Substitutional B on the Si site in 4H-SiC (4H polytype, charge 0, spin 1/2, on the hexagonal site of Si, about Cs symmetry, nucleus: C with 3 Si at 1.86 Å, with the most spin) was studied in DD-PBE0 on HSE06 geometries, where its isotropic HFCC for ¹³C equals 71.2 MHz, its axial component b of the carbon-13 hyperfine tensor (A∥ = a + 2b) equals 49.2 MHz and its integrated spin magnetization in the atom's Voronoi volume equals 0.541 electrons.